First-principles data

r2SCAN and r2SCAN+rVV10 run on TeSe2 in C2 finished: electronic dielectric constant = 15.9, vibrational part of the static dielectric constant = 3.97, n = 3.98, birefringence = 0.991, reflectivity below the band gap = 0.358, electronic polarizability = 17.2 Å³ per formula unit
DFT (r2SCAN) run on CaB3O5(OH) in Pna21 finished: position of the strongest infrared absorption band = 936 cm^-1, intensity of the strongest IR band = 1197 km/mol, infrared intensity sum = 9559 km/mol, ωLO,max = 3607 cm^-1
DFT (r2SCAN) run on CrVO4-type indium(III) phosphate finished: ωLO,max = 1202 cm^-1
DFT (r2SCAN) run on Zn3Mo2O9 in P21/m (remark: without LO-TO splitting) finished: highest phonon wavenumber at q = 0 (without LO–TO splitting) = 975 cm^-1
DFT (r2SCAN) run on Ca2TiO4 in Pnma finished: hole Fröhlich mass = 4.1 m_0, Fröhlich-model mass m* of conduction electrons = 1.2 m_0
r2SCAN + SOC run on Hg2Ge2AsP3 in C2 (remark: The undoped crystal's own electrons and holes change the coefficient by 10 μV/K or more up to 10¹⁸ per cm³ at 300 K, up to 10¹⁹ at 600 K and up to 10¹⁹ at 900 K, and the second set's often at heavier doping and lower temperature too. Those values, of which some even have their sign reversed, hang on the gap, and on giving electrons and holes the same relaxation time. r2SCAN usually makes a gap too narrow. HSE06 gives these bands a gap of 0.49 eV) finished: S (undoped, 300 K) = -116 μV/K, S (undoped, 600 K) = -80 μV/K, S (undoped, 900 K) = -65 μV/K
r2SCAN + SOC run on carbon (C) in Fd-3m, holes in the valence band finished: thermoelectric power at 600 K and a carrier density of 1e+18 cm⁻³ = 614 μV/K, thermoelectric power at 600 K and a carrier density of 1e+19 cm⁻³ = 416 μV/K, thermoelectric power at 600 K and a carrier density of 1e+20 cm⁻³ = 224 μV/K, thermoelectric power at 600 K and a carrier density of 1e+21 cm⁻³ = 74 μV/K
r2SCAN + SOC run on KSe3 in C2 (remark: The undoped crystal's own electrons and holes change the coefficient by 10 μV/K or more up to 10¹⁸ per cm³ at 600 K and up to 10¹⁹ at 900 K, and the second set's often at heavier doping and lower temperature too. Those values, of which some even have their sign reversed, hang on the gap, and on giving electrons and holes the same relaxation time. r2SCAN usually makes a gap too narrow. HSE06 gives these bands a gap of 1.12 eV) finished: undoped electrical conductivity normalised by relaxation time τ (third principal axis, 300 K) = 4.5e-06 ×10¹⁸ per Ω m s, undoped electrical conductivity normalised by relaxation time τ (third principal axis, 600 K) = 0.0069 ×10¹⁸ per Ω m s, undoped electrical conductivity normalised by relaxation time τ (third principal axis, 900 K) = 0.10 ×10¹⁸ per Ω m s
DFT (r2SCAN) run on Sr-celsian (strontium aluminosilicate) in C2/c, at a temperature of 600 K finished: κL = 1.4 W m⁻¹ K⁻¹, isotopically pure lattice thermal conductivity = 1.4 W m⁻¹ K⁻¹, κL at 100 nm grain size = 1.4 W m⁻¹ K⁻¹, thermal diffusivity of the lattice = 0.53 mm²/s, volumetric heat capacity at constant volume = 2.64 MJ/(m³ K), anharmonic phonon linewidth as a percentage of phonon frequency (weighted by heat capacity) = 7.3
r2SCAN + SOC run on NaAu(IO3)4 in P1, holes in the valence band (remark: The holes are so heavy that they may hop rather than move in bands, which the calculation assumes) finished: thermoelectric power at 600 K and a carrier density of 1e+18 cm⁻³ = 781 μV/K, thermoelectric power at 600 K and a carrier density of 1e+19 cm⁻³ = 583 μV/K, thermoelectric power at 600 K and a carrier density of 1e+20 cm⁻³ = 384 μV/K, thermoelectric power at 600 K and a carrier density of 1e+21 cm⁻³ = 185 μV/K
DFT (r2SCAN) run on CaZr2TeO8 in Cmmm finished: Ca RMS displacement per axis at 298 K = 0.080 Å, Zr RMS displacement per axis at 298 K = 0.064 Å, Te RMS displacement per axis at 298 K = 0.051 Å, O RMS displacement per axis at 298 K = 0.084 Å
HSE06 + SOC run on Tl2Au2P2Se6 in C2/m, holes in the valence band finished: thermoelectric power at room temperature and a carrier density of 1e+18 cm⁻³ = 542 μV/K, thermoelectric power at room temperature and a carrier density of 1e+19 cm⁻³ = 348 μV/K, thermoelectric power at room temperature and a carrier density of 1e+20 cm⁻³ = 179 μV/K, thermoelectric power at room temperature and a carrier density of 1e+21 cm⁻³ = 44 μV/K
r2SCAN+rVV10 run on CeSe2Br2 in C2/m, at a temperature of 300 K finished: lattice contribution to the thermal conductivity along a within one grain of size 100 nm = 0.64 W m⁻¹ K⁻¹, intragrain lattice thermal conductivity along b for a grain size of 100 nm = 0.94 W m⁻¹ K⁻¹, single-grain lattice thermal conductivity κl (c axis, 100 nm grain) = 0.41 W m⁻¹ K⁻¹
DFT (r2SCAN) run on NaNbSeS in P63mc, at 300 K finished: κL = 10 W m⁻¹ K⁻¹, isotopically pure lattice thermal conductivity = 11 W m⁻¹ K⁻¹, κL at 100 nm grain size = 6.8 W m⁻¹ K⁻¹, thermal diffusivity of the lattice = 5.2 mm²/s, volumetric heat capacity at constant volume = 1.97 MJ/(m³ K), anharmonic phonon linewidth as a percentage of phonon frequency (weighted by heat capacity) = 0.83
r2SCAN and HSE06 run on Cu2Sc2O5 in Pna21 finished: stiffness coefficient c44 = 64.9 GPa, stiffness coefficient c55 = 83.4 GPa, stiffness coefficient c66 = 40.1 GPa
r2SCAN+rVV10 run on aluminium monoselenide (AlSe) in P63/mmc finished: closest Al–Se contact distance = 2.45 Å
DFT (r2SCAN) run on MoAl4 in Cm, at a temperature of 300 K (remark: metallic, and in good metals electrons carry most of the heat; the lattice part leaves out scattering by electrons, so may be too high) finished: κL = 4.3 W m⁻¹ K⁻¹, isotopically pure lattice thermal conductivity = 4.3 W m⁻¹ K⁻¹, κL at 100 nm grain size = 3.2 W m⁻¹ K⁻¹, thermal diffusivity of the lattice = 1.9 mm²/s, volumetric heat capacity at constant volume = 2.30 MJ/(m³ K), anharmonic phonon linewidth as a percentage of phonon frequency (weighted by heat capacity) = 1.5
r2SCAN+rVV10 run on ZnBeTe2 in Pmn21, at a temperature of 300 K finished: phonon frequency at which cumulative κ_lat reaches 50% of the total = 36 cm^-1, phonon frequency at which cumulative κ_lat reaches 90% of the total = 97 cm^-1
r2SCAN+rVV10 run on BaSrMgAs2 in Cmc21, at a temperature of 300 K finished: phonon frequency at which cumulative κ_lat reaches 50% of the total = 38 cm^-1, phonon frequency at which cumulative κ_lat reaches 90% of the total = 98 cm^-1
DFT (r2SCAN) run on Ta12WO33 in C2 finished: upper limit of the energy barrier to polarisation reversal = 83.6 meV/atom, upper bound on the polar well depth = 83.6 meV/atom, upper limit of the intrinsic coercive field = 127 MV/cm, energy of the nonpolar reference structure relative to the polar phase = 83.6 meV/atom
PBEsol+U run on VMo3Se8 in P-6m2 finished: maximum TSM electromechanical coupling k² = 0.2 %, maximum clamped-film piezoelectric constant e31,f = 0.22 C/m², largest energy harvesting figure of merit e31,f²/ε = 0.24 GPa
DFT (r2SCAN) run on ordered Sn0.25Ge0.25Si0.5 in I-42d finished: maximum longitudinal piezoelectric coefficient e33* = 0.03 C/m², largest longitudinal piezoelectric charge coefficient = 0.3 pC/N, maximum shear piezoelectric charge constant = 0.6 pC/N, magnitude of dh = 0.0 pC/N, effective g33 along the optimum direction = 2.1 mV m/N, highest electromechanical coupling constant K² (thickness mode) = 0.0 %
DFT (r2SCAN) run on olivine-type Mg2GeSe4, at a temperature of 600 K finished: frequency ω at which the normalized cumulative κL of 100 nm grains reaches 50% = 48 cm^-1, frequency ω at which the normalized cumulative κL of 100 nm grains reaches 90% = 100 cm^-1
r2SCAN+rVV10 and r2SCAN run on BaAu2SnSe4 in I222 (remark: signs depend on the cell's orientation) finished: e14 coefficient = -0.07 C/m², e25 coefficient = 0.08 C/m², e36 coefficient = -0.02 C/m²